PBE0-D3(BJ) run on gas-phase reaction Mo(NH2)5 → Mo(NH2)4 + NH2 (remark: not checked against measurements) finished: BDE at 298 K = 258.4 kJ/mol, molar reaction entropy Δ_rS_m at 298 K and 1 bar = 139 J/(mol K)
ωB97M(2)//PBE0-D3(BJ) run on gas-phase reaction Ni(hfac)2 → Ni(hfac) + hfac, hfac: hexafluoroacetylacetonato (remark: not checked against measurements; a ground state's spin is unsure) finished: BDE at 298 K = 345.1 kJ/mol
ωB97M-V//PBE0-D3(BJ) run on gas-phase reaction Cu(acac)(NCMe) → Cu(acac) + MeCN, NCMe: acetonitrile, acac: acetylacetonato (remark: this method missed its lab check) finished: BDE at 298 K = 103.2 kJ/mol, reaction free energy at 298 K and 1 bar = 68 kJ/mol, reaction free energy at 500 K and 1 bar = 41 kJ/mol, reaction free energy at 700 K and 1 bar = 15 kJ/mol
ωB97M(2)//PBE0-D3(BJ) run on gas-phase reaction TaF5(NMe3) → TaF5 + NMe3 (remark: not checked against measurements) finished: BDE at 298 K = 146.2 kJ/mol